DFT results

Compound  Space group  System  Functional  Largest displacement of a host atom [Å]
monoclinic GaMg3Zn8  Cm  neutral vacant zinc site (Va_{Zn}) (site 2 of 4), 36-atom supercell  PBEsol  0.167
tetragonal MgRh2Si  P4/mmm  neutral vacant magnesium site (Va_{Mg}), 32-atom supercell  r²SCAN  0.132
hexagonal B6HfSc2  P6/mmm  neutral carbon interstitial defect (C_{i}), 27-atom supercell  r²SCAN  0.471
tetragonal P2Rh5Y2  P4/mmm  neutral hydrogen interstitial defect (H_{i}), 36-atom supercell  r²SCAN  0.106
W2N  P63/mmc  neutral Xe interstitial, 24-atom cell  r²SCAN  2.996
monoclinic Al2GeO9Ti2  C2/m  neutral lithium interstitial defect (Li_{i}), 56-atom supercell  HSE06  0.311
In2AlN2As  Imm2  neutral F interstitial, 30-atom cell  r²SCAN  0.224
tetragonal AlTi2Zn  P4/mmm  neutral carbon interstitial defect (C_{i}), 32-atom supercell  r²SCAN  0.066
Sr2MgAg4Ga3  P-4m2  neutral Ga interstitial, 30-atom cell  r²SCAN  1.607
orthorhombic PdTa2Ti5  Fmm2  neutral oxygen interstitial defect (O_{i}), 32-atom supercell  r²SCAN  0.293
rhombohedral Ga3InS4  R3m  neutral gallium self-interstitial (Ga_{i}), 32-atom supercell  r2SCAN+D3(BJ)  0.188
monoclinic HfSe6SnTa  Cm  neutral hydrogen interstitial defect (H_{i}), 27-atom supercell  rVV10  0.200
hexagonal Pt3Ti2Zr3  P63/mcm  neutral zirconium self-interstitial (Zr_{i}), 32-atom supercell  r²SCAN  2.984
triclinic C2PSc6Se3  P-1  neutral scandium self-interstitial (Sc_{i}), 36-atom supercell  r²SCAN  0.566
orthorhombic Cu3NbS2Te2  Cmm2  neutral copper antisite on the niobium site (Cu_{Nb}), 32-atom supercell  r²SCAN  0.135
hexagonal Sb3Zr5  P63/mcm  neutral zirconium self-interstitial (Zr_{i}), 32-atom supercell  r²SCAN  0.480
orthorhombic B4N3P  Amm2  neutral vacant boron site (Va_{B}) (next to 2 N), 64-atom supercell  r²SCAN  0.304
hexagonal Mo2S8TaV  P-6m2  neutral tantalum self-interstitial (Ta_{i}), 36-atom supercell  rVV10  0.144
triclinic Au8Ca3Sn3  P-1  neutral oxygen interstitial defect (O_{i}), 28-atom supercell  r²SCAN  0.599
Hf2Sn2S5Se3  P3m1  neutral Hf interstitial, 48-atom cell  r2SCAN+D3(BJ)  0.130
monoclinic Na2O4Rb2Th  C2/m  neutral hydrogen interstitial defect (H_{i}), 27-atom supercell  r²SCAN  0.445
orthorhombic As3CsMg2Zn2  Pmmm  neutral arsenic self-interstitial (As_{i}), 32-atom supercell  r²SCAN  0.620
rhombohedral InTe8Zr4  R-3m  neutral tellurium self-interstitial (Te_{i}), 26-atom supercell  r²SCAN  0.586
monoclinic Ag2Mo3O16Te3  C2  neutral silver self-interstitial (Ag_{i}), 24-atom supercell  r²SCAN  1.488